According to RPBE on r2SCAN geometries, Sn on Ni's site in amorphous Ni55W45 (mean over sites) (remark: not checked against measurements; a learned potential made the glass) has a site-substitution energy against elemental bulk Sn and Ni of 0.95 eV.